α-cristobalite SiO2(101) with 4.9 single silanols per nm², reaction O-GeMe3* + H → O-GeMe2* + CH4 (ligand's removal by a hydrogen atom; following O-H* + GeMe4 → O-GeMe3* + CH4; the grafted Ge is bonded to one O of the surface), 1.63 nm² cell | r2SCAN+rVV10 (remark: not checked against measurements) | initial-state adsorption energy ΔE_ads (negative if energetically favourable) -0.06 eV | energy of the separated products relative to the separated reactants -1.16 eV | ΔE (separated reactants → adsorbed products, before desorption) -1.34 eV | ΔE_des (gaseous product) 0.17 eV
H:Si(100)-2×1 with both atoms of every dimer singly terminated, reaction Si-H* + Y(MeCp)3 → Si-Y(MeCp)2* + MeCpH (ligand exchange on a hydrogen-ended surface), 1.18 nm² supercell | rev-vdW-DF2//r2SCAN+rVV10 (remark: not checked against measurements) | initial-state adsorption energy ΔE_ads (negative if energetically favourable) -0.64 eV | energy of the separated products relative to the separated reactants 0.73 eV | reaction energy ΔE at the best site sampled, with reactants and products at infinite separation 0.34 eV | ΔE (separated reactants → adsorbed products, before desorption) 0.33 eV | ΔE_des (gaseous product) 0.40 eV
non-crystalline Si3N4 with areal densities of 4.3 fluorine atoms/nm² and 4.3 NH groups/nm², etch step H(g) → H (on the site's neighbour N), with the surface's Si-N parted (the first reaction of H• near the Si-N back bond of (*N)2SiF2; once the site has reacted with 1 HF), near the site: one N that starts bonded to Si at 1.72, Si at 1.74 and Si at 1.77 Å, 1.16 nm² cell | r2SCAN+rVV10 (remark: not checked against measurements; one patch of a glass that a learned potential made; one site of one small amorphous model; the surface is metastable, as it has a lower form) | binding energy of the reactant to the surface (negative if bound) -0.11 eV
(100) germanium with a 2×1 dimer reconstruction and every dimer atom singly F-terminated, etch step (*Ge)GeF3 + H2O(g) → *GeH + GeF3(OH)(g) (H2O breaking the last Ge-Ge back bond; once the site has reacted with 2 F2), 1.28 nm² surface cell | r2SCAN+rVV10 (remark: not checked against measurements) | binding energy of the reactant to the surface (negative if bound) -0.96 eV